PET-OMat-S (machine-learned potential) gives In2Al2As3Sb (R3m) (+3% uniaxial strain along [1-100], other dimensions held) an energy relative to the unstrained cell of 6.303 meV/atom and a uniaxial stress, positive in tension of 2.346 GPa.

Stillinger-Weber (force field) gives CdZn4S5 (R3m) ([0001]–[11-20] shear strain: +1.8%) an energy relative to the unstrained cell of 0.524 meV/atom and a shear stress of 0.447 GPa.

MACE-MPA-0 (machine-learned potential) predicts that MgO2 (Pa-3) (biaxially strained by -1.5% in the (001) plane, cell otherwise fixed) has an energy relative to the unstrained cell of 3.798 meV/atom and a mean in-plane stress, positive in tension of -4.221 GPa.

DFT (PBEsol) gives ZnSe ([110]–[001] shear strain: +2.25%) an energy relative to the unstrained cell of 1.410 meV/atom and a shear stress of 0.892 GPa.

DFT-LDA predicts that Hg2Zn4S5Se (R3m) (-1% (0001) biaxial strain) has an energy relative to the unstrained cell of 1.662 meV/atom and a mean in-plane stress, positive in tension of -1.275 GPa.

PET-OMat-S (machine-learned potential) gives Ga3AlPAs3 (Pmm2) (-0.75% uniaxial strain along [010]) an energy relative to the unstrained cell of 0.417 meV/atom and a uniaxial stress, positive in tension of -0.796 GPa.

MACE-MPA-0 (machine-learned potential) gives L12 Ni3Fe (Pm-3m) (+2.4% biaxial strain in the (001) plane) an energy relative to the unstrained cell of 10.34 meV/atom and a mean in-plane stress, positive in tension of 5.789 GPa.

BEEF-vdW predicts that RbKCaH4 (I4mm) ([001]–[100] shear strain: +3.6%) has an energy relative to the unstrained cell of 1.034 meV/atom and a shear stress of 0.433 GPa.

PET-OMat-S (machine-learned potential) gives wurtzite GaN (P63mc) (+1.5% shear strain between [0001] and [1-100]) an energy relative to the unstrained cell of 0.852 meV/atom and a shear stress of 1.533 GPa.

SG4 predicts that SnGe2Si5 (P-42m) (ε_[001] = -1%, uniaxial) has an energy relative to the unstrained cell of 0.693 meV/atom and a uniaxial stress, positive in tension of -0.946 GPa.

optPBE-vdW predicts that Zn3S2Se (R3m) (+1.5% biaxial strain in the (0001) plane) has an energy relative to the unstrained cell of 3.664 meV/atom and a mean in-plane stress, positive in tension of 1.869 GPa.

r2SCAN meta-GGA gives Si (Ia-3) (-1% (111) biaxial strain) an energy relative to the unstrained cell of 2.542 meV/atom and a mean in-plane stress, positive in tension of -2.253 GPa.